compound; symmetry; method; remark; result
KSi3As3; Pbam; r2SCAN; -; "mass density 3.23 g/cc; formation energy with respect to competing phases -53 meV per atom; energy of cohesion 3.69 eV/atom"
CoGe2; Fm-3m; r2SCAN; -; minimum over directions of the phonon-limited resistivity ρ at 300 K (r2SCAN, with SOC correction if any) 19.07 μΩ cm
SmV2O6(IO3); Pbcm; r2SCAN; 4f levels left out; calculated VBM–CBM gap 2.7 eV
ilmenite NaBiO3; R-3; r2SCAN; -; largest principal value of the r2SCAN BTE lattice thermal conductivity tensor at 300 K 6.53 W/(m K)